Computed values

K2AtBr [R-3m]; r2SCAN+rVV10 shifted to the HSE06 gap; refractive index at long wavelengths 1.73; electronic permittivity 3.01; refractive index at 589 nm 1.78; birefringence at long wavelengths 0.002; birefringence at 589 nm 0.001; Abbe number 25
Ba3Rh2In2 [Pbcm]; r²SCAN; mean Bader basin volume (Ba) 29.8 Å³; mean Bader basin volume (Rh) 28.8 Å³; mean Bader basin volume (In) 32.9 Å³
Tl5USe5 [C2/m]; r2SCAN+rVV10; electron density of states mass 4.0 m_e; effective density of conduction states at 300 K 2e+20 per cm³; distance to the next conduction band of its spin 0.09 eV; hole mass 1.2 m_e; hole density of states mass 3.3 m_e; effective density of valence states at 300 K 1.5e+20 per cm³
Ti2Fe2CoRhGa2 [P-4m2]; r²SCAN; volume 12.5 Å³ per atom
K2AuU2Se6 [C2/m]; r2SCAN+rVV10; largest spin moment within a sphere 1.71 μB
Mg14ZnVO16 [Pmmm]; r2SCAN+U; mean Bader charge (Mg) 1.74 e; mean Bader charge (Zn) 1.31 e; mean Bader charge (V) 1.45 e; mean Bader charge (O) -1.70 e
C9H20N2O4 [Cmc2_1]; r2SCAN+rVV10; mean electron effective mass 15.00 electron masses
WFeB3 [Cmcm]; r²SCAN; mean Bader basin volume (W) 11.4 Å³; mean Bader basin volume (Fe) 9.1 Å³; mean Bader basin volume (B) 7.3 Å³